Calculated properties

compound & space group & case & theory & remark & result \\
\hline
ZrSc₂Pt₃Hg₃ & Amm2 & - & r2SCAN+D3(BJ) & - & density of states within about 0.2 eV of the Fermi energy 0.701 states/eV per atom \\
NaLuCo₄O₈ & F-43m & - & r2SCAN meta-GGA & doubtful & hole effective mass (harmonic mean over directions) 6.067 m₀ \\
Fe₆Ga₂Al & C2/m & - & r2SCAN meta-GGA & - & mean atomic volume 12.5 A^3/atom \\
Ca₂OPo & P4/nmm & - & r2SCAN meta-GGA & - & m_e* 0.34 m₀ \\
V₅CoSi₂ & P-4m2 & +1.2% uniaxial strain along [110] & DFT-LDA & - & density of states within about 0.2 eV of the Fermi energy 0.777 states/eV per atom \\
LaNiO₂ & P4/mmm & - & MACE-MPA-0 (machine-learned potential) & - & C44 37.60 GPa; isotropic Poisson ratio (VRH) 0.282; aggregate compressional wave velocity V_P 4.984 km s⁻¹; shear sound speed (polycrystalline) 2.745 km s⁻¹; Debye temperature Θ_D from the average sound velocity 384.0 K \\
LaCoGe & P4/nmm & spins ferromagnetic & vdW-DF-cx & - & net magnetization 0.12 μB/atom \\
Al₆N₅As & R3 & +0.5% biaxial strain in the (0001) plane & r2SCAN meta-GGA & - & hole effective mass (harmonic mean over directions) 0.841 m₀; strain-induced change in total energy 0.650 meV/atom; average in-plane stress (σ_xx + σ_yy)/2 (tensile > 0) 1.904 GPa \\